rev-vdW-DF2 predicts that conversion of surface-bound cyclo[C(CH2CH3)CHCH(O)CHCH] to cyclo[C(CHCH3)CHCH(O)CHCH] by O adatoms, with OH* as co-product, on Ru(10-11) (remark: this method missed its lab check) has a barrier height from the separately adsorbed reactants of 1.24 eV. ωB97M-V//ωB97X-D3(BJ) predicts that the gas-phase dissociative ionization e⁻ + SnMe(OMe)3 → SnMe(OMe)2⁺ + OCH3 + 2 e⁻ (remark: not checked against measurements) has a 0 K thermochemical threshold energy of 10.26 eV. dielectric-dependent range-separated hybrid r2SCAN predicts that nitrogen ad-atom on a single freestanding sheet of 2H-phase MoTe2 (remark: the same atoms are lower as another defect; such values missed their lab check) has a (-1/0) thermodynamic transition level above the valence band edge of 1.37 eV, a (-1/0) thermodynamic transition level below the conduction band edge of 0.53 eV and an ε(0/-1) vs. vacuum of -4.03 eV. r2SCAN predicts that polar orthorhombic (Pca21) ZrO2 with Ga on 6.25% of the cation sites and compensating vacancies on 1.56% of the O sites ((001) film at -2% biaxial strain, one quasi-random Zr30Ga2O63 cell, single domain, axis 1 the long one and 3 along the polarization as counted from fluorite) (remark: not checked against measurements) has a C11 of 378 GPa, a C22 of 396 GPa, a C33 of 416 GPa, a C23 of 149 GPa, a C13 of 115 GPa and a C12 of 176 GPa.